Simulation summary

Compound  Case  Theory  Remark  Result
reaction SiI₃N(C(CH₃)(NCH(CH₃)₂))(CH(CH₃)₂)* → SiI₂N(C(CH₃)(NCH(CH₃)₂))(CH(CH₃)₂)* + I* at the Ni/Si-terminated NiSi(010) surface, with lattice constants b < a < c  -  r²SCAN+rVV10//rev-vdW-DF2  the same calculation in rev-vdW-DF2 missed its lab check; the surface itself rearranges; a lower, chelated state may have been missed  forward activation barrier from the adsorbed reactant 0.15 eV
reaction Rh(C2H4)2(acac)* → Rh(C2H4)2* + acac* on Rh(111) precovered with 5.1 C2H5 per nm²  1.57 nm² cell, acac: acetylacetonate  optB88-vdW//rev-vdW-DF2  the same calculation in rev-vdW-DF2 missed its lab check on clean surfaces' barriers; DFT didn't follow the whole path  forward activation barrier from the adsorbed reactant 2.83 eV; TS energy vs. gas-phase reactant 1.87 eV
H loss from cyclo[C(CF₃)CHC(CF₃)OSiHO]* to the surface, giving cyclo[C(CF₃)CHC(CF₃)OSiO]* + H*, on Ir(111)  -  RPBE//rev-vdW-DF2  the saddle is mainly another motion than the bond's breaking  forward activation barrier from the adsorbed reactant 0.51 eV
C₂H₆(ads) → C₂H₅(ads) + H(ads) on Al-terminated Ni₂Al₃(101̄1)  -  optB88-vdW//rev-vdW-DF2  the same calculation in rev-vdW-DF2 missed its lab check  forward activation barrier from the adsorbed reactant 1.10 eV; TS energy vs. gas-phase reactant 0.83 eV
SiCl₃N(C(CH₃)(NCH₃))(CH₃)* → Me-amd* + SiCl₃* on the Co/Si-terminated CoSi₂(110) surface  Me-amd: N,N'-dimethylacetamidinate  optB88-vdW//rev-vdW-DF2  the same calculation in rev-vdW-DF2 missed its lab check; a lower, chelated state may have been missed; the saddle is mainly another motion than the bond's breaking  forward activation barrier from the adsorbed reactant 0.73 eV
the reaction CH3C(C)CH* → CH3CCH* + C* on Al/Ru-terminated RuAl(110)  -  r²SCAN+rVV10//rev-vdW-DF2  the same calculation in rev-vdW-DF2 missed its lab check; the slab's lower magnetic state isn't used  forward activation barrier from the adsorbed reactant 0.88 eV
reaction Cu(C2H4)* → Cu* + C2H4* on Al/Cu-terminated θ-CuAl2(101)  -  rev-vdW-DF2  this method missed its lab check  forward activation barrier from the adsorbed reactant 0.48 eV
the reaction cyclo[CCHCHCHCH]* → CHCHCHCCH* on Al-terminated NiAl(100)  -  r²SCAN+rVV10//rev-vdW-DF2  the same calculation in rev-vdW-DF2 missed its lab check  forward activation barrier from the adsorbed reactant 1.61 eV
dissociation of SiH₃N(C(CH₃)(NCH(CH₃)₂))(CH(CH₃)₂)* into iPr-amd* and SiH₃* on Ni-terminated δ-Ni₂Si(100) (b < a < c setting)  iPr-amd: N,N'-diisopropylacetamidinate  RPBE//rev-vdW-DF2  a lower, chelated state may have been missed; it probably has a faster way to split  forward activation barrier from the adsorbed reactant 1.21 eV
reaction C2H6* → 2 CH3* on Al-terminated D023-ZrAl3(110)  -  r²SCAN+rVV10//rev-vdW-DF2  the same calculation in rev-vdW-DF2 missed its lab check  forward activation barrier from the adsorbed reactant 2.70 eV; TS energy vs. gas-phase reactant 2.50 eV
reaction Al(CH3)2Cl* → Al(CH3)Cl* + CH3* on Al-terminated γ-TiAl(110) precovered with 17.5 F per nm²  1.37 nm² surface supercell  rev-vdW-DF2  this method missed its lab check on clean surfaces' barriers; the surface itself rearranges; the layer has a lower arrangement that the search missed; the barrier may be too high, as the path starts above the reactants' lowest state; the search may have missed a lower arrangement of the layer; may include a further rebuilding of the surface; DFT didn't follow the whole path  forward activation barrier from the adsorbed reactant 1.23 eV
SiH₄* → SiH₃* + H* step on an Ru(0001) slab with 3.1 Me-amd per nm² already adsorbed  1.59 nm² cell, Me-amd: N,N'-dimethylacetamidinate  optB88-vdW//rev-vdW-DF2  the same calculation in rev-vdW-DF2 missed its lab check on clean surfaces' barriers; an adsorbed state may be short-lived; it may split as it lands  forward activation barrier from the adsorbed reactant 0.00 eV